Task: estimate the PBEsol result for LiFeS2O8 (C2/m) (+1.5% biaxial strain in the (100) plane).
Answer: average volume per atom 11.8 Å³ per atom